Calculated properties

With DFT-PBEsol, we obtain for orthorhombic Zn5MnHf6 (space group Immm, #71) an E_f of -0.22 eV/atom.
With WC, we obtain for tetragonal BiAg4Mg4Sb3 (space group I4mm, #107) (remark: doubtful: it includes the strain energy of another functional's geometry) an E_f of -0.20 eV/atom.
With r2SCAN+rVV10, we obtain for monoclinic PtSe2Br2 (space group C2/m, #12) an E_f of -0.50 eV/atom.
Calculations on hexagonal Ga2BaO4 (space group P6322, #182) with LAK (remark: doubtful: it includes the strain energy of another functional's geometry) yield an E_f of -2.53 eV/atom.
Calculations on Tl2SnF2Br3Cl (space group Cm) with DFT (LDA) (remark: doubtful: it includes the strain energy of another functional's geometry) yield an E_f of -1.64 eV/atom.
Calculations on tetragonal Co4CaAs2 (space group P42/mnm, #136) with DFT-HSE06 (remark: doubtful: it includes the strain energy of another functional's geometry) yield an E_f of -0.47 eV/atom.
Calculations on hexagonal PtTi6Ge2 (space group P-62m, #189) with PET-OMat-S (machine-learned potential) yield an E_f of -0.62 eV/atom.
Measurements on IrSi (Pnma) find a formation enthalpy of -133.89 kJ/mol. Calculations on MnP-type IrSi (space group Pnma) with DFT-PBEsol yield an E_f of -0.73 eV/atom.